Crystal; Space group; Method; Result
CsHoSnCl₆; P312, #149; r2SCAN+rVV10; "number of 3p electrons per chlorine atom in filled states 5.5; chlorine 3p band centre (filled states only, valence band top at zero) -2.41 eV"
MnRhPdAl; I4̄m2, #119; r2SCAN; "number of 3p electrons per aluminum atom in filled states 2.3; centre of gravity of the occupied Al 3p states with respect to the Fermi energy -4.01 eV"